NbRh3 (Pm-3m), Al substituting for Rh, 16.7% Al / DFT (PBEsol) / mean density of states in a window of roughly ±0.4 eV centred on EF 0.645 states/eV per atom
PuH3 (P63/mmc), Y substituting for Pu, 1 in 6 / DFT (PBEsol) (remark: not the ground state) / mean density of states in a window of roughly ±0.4 eV centred on EF 1.083 states/eV per atom / spin polarization near the Fermi level 96.35 % / M_tot per cell 24.74 μB / highest spin magnetic moment among all atomic sites 3.937 μB
orthorhombic BiIn3Ni2 (Fmm2, orthorhombic) / r2SCAN meta-GGA / mean density of states in a window of roughly ±0.4 eV centred on EF 0.476 states/eV per atom
hexagonal MoZrHfN3 (P-6m2, hexagonal) / BEEF-vdW / mean density of states in a window of roughly ±0.4 eV centred on EF 0.555 states/eV per atom
monoclinic W3NbS3Se5 (Cm, monoclinic), neutral W vacancy (V_W) (site 1 of 3), cell size N_atoms = 24 / HSE03 (remark: doubtful: the cell, or its vacuum, may be too small for this result) / mean density of states in a window of roughly ±0.4 eV centred on EF 0.290 states/eV per atom
hexagonal Nb6TaC2N5 (P-6m2, hexagonal), Pb-for-Nb substitution (Pb_Nb) (site 1 of 3), 16.7% Pb doping / HSE06 hybrid DFT / mean density of states in a window of roughly ±0.4 eV centred on EF 0.298 states/eV per atom
rhombohedral AlAgMo3Nb3 (R3, rhombohedral) / r2SCAN meta-GGA / mean density of states in a window of roughly ±0.4 eV centred on EF 1.025 states/eV per atom
monoclinic Al2In2N3P (Pm, monoclinic) / DFT (PBEsol) / mean density of states in a window of roughly ±0.4 eV centred on EF 0.062 states/eV per atom
tetragonal Zn5NbZr4 (P4/mmm, tetragonal), neutral Zn vacancy (V_Zn) (site 2 of 3), cell size N_atoms = 40 / DFT (PBEsol) / mean density of states in a window of roughly ±0.4 eV centred on EF 0.650 states/eV per atom
Fe10CoPd (C2/m) / PBEsol+SOC / mean density of states in a window of roughly ±0.4 eV centred on EF 0.808 states/eV per atom / highest spin magnetic moment among all atomic sites 2.725 μB / magnitude of the largest atomic orbital magnetic moment 0.082 μB
hexagonal W2Hf2C3Si (P63/mmc, hexagonal), Nb-for-W substitution (Nb_W), 25% Nb doping / HSE06 hybrid DFT / mean density of states in a window of roughly ±0.4 eV centred on EF 0.273 states/eV per atom
Hf2Pt2Se3Te5 (P1), V substituting for Pt (site 2 of 2), 1 in 4 / rVV10 (remark: doubtful: two programs disagree under rVV10) / mean density of states in a window of roughly ±0.4 eV centred on EF 0.346 states/eV per atom / M_tot per cell 1.165 μB / highest spin magnetic moment among all atomic sites 1.366 μB
rhombohedral PtCo3Sc2 (R-3m, rhombohedral), Zn-for-Co substitution (Zn_Co), 16.7% Zn doping / HSE12s / mean density of states in a window of roughly ±0.4 eV centred on EF 0.366 states/eV per atom / spin polarization near the Fermi level -2.66 % / M_tot per cell 7.398 μB / highest spin magnetic moment among all atomic sites 2.197 μB
monoclinic SnGe8C (Cm, monoclinic) / optPBE-vdW / mean density of states in a window of roughly ±0.4 eV centred on EF 0.124 states/eV per atom
tetragonal Sn8CdZnCu6La4 (I-42m, tetragonal) / DFT (PBEsol) / mean density of states in a window of roughly ±0.4 eV centred on EF 0.302 states/eV per atom / energy relative to the composition-weighted average of La2Cu3ZnSn4 and La2Cu3CdSn4 in their P-4m2 forms 0.505 meV/atom
rhombohedral In4SnMgS8 (R3m, rhombohedral) / r²SCAN+D3(BJ)-ATM+SOC / mean density of states in a window of roughly ±0.4 eV centred on EF 0.161 states/eV per atom